DFT results

A Zn atom (bonded to 4 O at 1.94 to 2.03 Å) in amorphous In-Ga-Zn oxide (In:Ga:Zn = 5:1:3) (defect-free, quenched sample 3) was studied in r²SCAN (remark: such values missed their lab check; a learned potential made the glass), where its electric quadrupole interaction constant C_Q(⁶⁷Zn) equals 20.9 MHz and its asymmetry η$_Q$ of the quadrupole coupling tensor equals 0.20. Within r2SCAN with semicore states, a Zn atom (bonded to 4 O at 1.92 to 2.07 Å) in amorphous InGaZnO$_4$ cooled from the melt at 270 K/ps (quenched, defect-free, sample ID 8) (remark: such values missed their lab check; a learned potential made the glass; the sign means little, as η is near 1) is found to have an electric quadrupole interaction constant C_Q(⁶⁷Zn) of 21.4 MHz. Within HSE06 on r2SCAN geometries, a Zn atom (with a share of the trapped electrons; neighbours O at 1.95 and 2.03 Å; H at 1.78 Å; nearest metal Zn at 2.42 Å; 1.78 Å from the defect) at an O vacancy holding one H (charge -1; as H on metal; the missing O was bonded to 4 Zn; nearest metals Zn at 1.8 Å, Zn at 1.9 Å, Zn at 2.2 Å, Zn at 2.8 Å and Zn at 3.4 Å) in a-InZnO (In:Zn = 1:5) (remark: such values missed their lab check; a learned potential made the glass; it may ionize in a larger cell; metals trap two of the electrons, and in HSE06 such forms are almost never as stable as charge +1) is found to have an electric quadrupole interaction constant C_Q(⁶⁷Zn) of 32.0 MHz and an asymmetry η$_Q$ of the quadrupole coupling tensor of 0.52. A Zn atom (bonded to 3 O; to 4 O without the defect; 2.29 Å from the defect) at an O vacancy holding one H (charge +1; as H on metal; the missing O was bonded to 1 In, 1 Ga and 1 Zn; nearest metals Ga at 2.0 Å, Zn at 2.3 Å, In at 2.7 Å, Zn at 3.3 Å and Zn at 3.5 Å) in a-In–Ga–Zn–O with cation ratio In:Ga:Zn = 1:3:6 was studied in HSE06 on r2SCAN geometries (remark: such values missed their lab check; a learned potential made the glass; includes a lasting rearrangement of the glass), where its electric quadrupole interaction constant C_Q(⁶⁷Zn) equals 47.1 MHz.